Simulation summary

MgZnSSe (R3m), -1.5% biaxial strain in the (10-10) plane | GGA-PBEsol | calculated smallest direct gap: 1.532 eV
Ga3BAs4 (R3m), on the lattice of Ga3BP4 | mTASK | calculated smallest direct gap: 0.809 eV
InGaBP3 (P63mc, No. 186), -2% biaxial strain in the (0001) plane | r2SCAN meta-GGA | calculated smallest direct gap: 0.258 eV
KAlSbH (R3m, No. 160), -2% biaxial strain in the (0001) plane | M06-2X | calculated smallest direct gap: 4.604 eV
AgAlO2 (Pna21), +4.5% uniaxial strain along [001], other dimensions held | HSE06 hybrid DFT | calculated smallest direct gap: 2.547 eV
Tl2Ga2AlAs5 (I-4m2) | HISS | calculated smallest direct gap: 0.681 eV | hole mass (harmonic mean over directions): 0.089 m_e
MgAsSe2Br (C2/m, No. 12), on the lattice of MgSbSe2Br | M06-SX | calculated smallest direct gap: 1.951 eV
SrZrO3 (SZO) (R3c, No. 161) | HSE06 hybrid DFT | calculated smallest direct gap: 5.411 eV
Rb3BrI2 (P-3m1), on the lattice of K3BrI2 | HSE12 | calculated smallest direct gap: 5.383 eV
CdGeN2 (cadmium germanium nitride) (I-42d, No. 122) | r2SCANh | calculated smallest direct gap: 1.905 eV
LuScTe2BrCl (Pmm2, No. 25), -1.5% biaxial strain in the (001) plane | r2SCAN+D3(BJ) | calculated smallest direct gap: 0.985 eV
LiCa2AsO (P4/mmm, No. 123) | HSE06 hybrid DFT | calculated smallest direct gap: 1.144 eV
K2SeI4 (I4/mmm, No. 139), +3.38% shear strain between [001] and [110] | r2SCAN meta-GGA | calculated smallest direct gap: 1.736 eV
CaC2 (calcium acetylide) (P42/mnm, No. 136) | evGW0@r2SCAN | calculated smallest direct gap: 5.097 eV
ordered In0.6Ga0.4P0.4Sb0.6 (C2, No. 5), -0.8% biaxial strain in the (010) plane | GW (G0W0@HSE06) | calculated smallest direct gap: 1.000 eV
ordered Cd0.25Hg0.25Zn0.5S (P-42m, No. 111) | HSE06 hybrid DFT | calculated smallest direct gap: 1.994 eV | hole mass (harmonic mean over directions): 0.351 m_e
CuAgGa2Br8 (C2, No. 5), at 1.5 GPa | BLYP | calculated smallest direct gap: 1.844 eV
Zn3Se2Te (Imm2, No. 44) | HSE06 hybrid DFT | calculated smallest direct gap: 2.067 eV
ordered Ga0.75Al0.25As0.5Sb0.5 (Pmm2, No. 25) | rSCAN | calculated smallest direct gap: 0.494 eV
ordered HgBe2S1.5Se1.5 (P3m1, No. 156) | r2SCAN meta-GGA | calculated smallest direct gap: 1.343 eV
ordered K1.5Na0.5Se (P-4m2, No. 115), on the lattice of K3NaTe2 | HSE06 hybrid DFT | calculated smallest direct gap: 2.468 eV
ordered AgInTe0.5Se1.5 (C2, No. 5) | HSE12s | calculated smallest direct gap: 1.050 eV
Ca2AsPS6 (R3, No. 146), +0.5% biaxial strain in the (0001) plane | rVV10 | calculated smallest direct gap: 2.174 eV
SnHgS2 (R-3m, No. 166) | HSE06 hybrid DFT (remark: doubtful: it relaxed to a cell whose proportions differ from the given one's by over 8%) | calculated smallest direct gap: 0.999 eV | hole mass (harmonic mean over directions): 0.633 m_e